Computed values

Calculations on HOSeY(100) surface in P2<sub>1</sub>/m, no. 11 (d<sub>slab</sub> = 20.6 Å) with DFT (LDA) yield a calculated band gap of 2.02 eV.
Calculations on the (001) surface of CoGa2Al6 in Immm (6.2 Å film) with PBEsol+DMFT yield a calculated band gap of 0.00 eV.
Calculations on the (010) surface of ScZr5Rh6 in Cmmm (6.9 Å film) with DFT-r2SCAN yield a calculated band gap of 0.00 eV.
With PBEsol+DMFT, we obtain for Co<sub>2</sub>Ni<sub>5</sub>Pd<sub>2</sub>(100) surface in C2/m, no. 12 (d<sub>slab</sub> = 10.2 Å) a calculated band gap of 0.00 eV.
With HSEsol, we obtain for RhRu<sub>3</sub>(100) surface in Imm2, no. 44 (d<sub>slab</sub> = 6.7 Å) a calculated band gap of 0.00 eV.
With DFT-PBEsol, we obtain for CaIrSn in P4/nmm, no. 129 a calculated band gap of 0.00 eV.
With DFT (LDA), we obtain for Au<sub>2</sub>Se<sub>4</sub>SnSr in I222, no. 23 a calculated band gap of 0.39 eV.
With HSE03, we obtain for RhCo3 in P63/mmc a calculated band gap of 0.00 eV.
With DFT-HSE06, we obtain for Cd2Zn3Hg3S6Se2 in P1 a calculated band gap of 1.55 eV.
Calculations on CuLaRuY(110) surface in F-43m, no. 216 (d<sub>slab</sub> = 4.9 Å) with DFT-HSE06 yield a calculated band gap of 0.00 eV.
Calculations on BiGa<sub>4</sub>Sb<sub>3</sub> in P-43m, no. 215 with DFT-r2SCAN yield a calculated band gap of 0.00 eV.
With DFT-PBEsol, we obtain for the (110) surface of TiTaMo2 in P4mm (6.7 Å film) a calculated band gap of 0.00 eV.